Computed values

[VO2(C2O4)(H2O)]⁻ in aqueous solution (distorted trigonal bipyramidal, singlet, ligand bound by 2 carboxyl O; ligand, in any protonation state: oxalate) was studied in B3LYP-D4/C-PCM with no outer waters, where its shortest distance from V to a coordinated carboxyl O atom equals 1.972 Å, its length of the longest vanadium–carboxyl oxygen bond equals 2.003 Å, its V–O(oxido) bond length equals 1.614 Å and its distance between vanadium and the coordinated water oxygen equals 2.090 Å.